First-principles data

[r2SCAN (VASP, relaxed)] wide sample 1 of the contact of amorphous Ti0.50Si0.50 on silicon with Si replaced by As at plane 5, site 3 (4 Si neighbours): segregation energy ΔE_seg vs. bulk = -0.268 eV, ΦBn shift = -0.308 eV, ΔV on dopant incorporation = -2.83 Å^3